Crystal; Symmetry; Theory; Formation energy [eV/atom]; lab value
Cl12 Cr2 Rb1 Tl3 V2; Pm; r²SCAN; -1.54; -
CuSO4; Pnma; r2SCAN+rVV10; -1.26; formation enthalpy -769.9 kJ/mol (orthorhombic, 298 K)
Al1 O4 Ta1; I4₁md; r²SCAN; -3.17; -
O1 S1 Si1; C2; r²SCAN; -1.83; -
Er2Sn2O7; Fd-3m; r²SCAN; -2.87; -
Cs1 Na1 Se1; P4/nmm; r2SCAN+rVV10; -1.34; -
As1 Hf1 Rb1 Se1; P2₁/m; r²SCAN; -1.25; -
Gd1 N1 O15 Sn12 Sr3; P3; r²SCAN; -1.74; -
MnPt2Zn2Al2; R-3m; r²SCAN; -0.71; -
Ni6 Si1 Ti1; P4/mmm; r²SCAN; -0.45; -
Cu2 Ge1 O4 Zn1; C2/m; r²SCAN; -1.26; -
Bi1 Cu4 Li2 O8; I4/mmm; r²SCAN; -1.05; -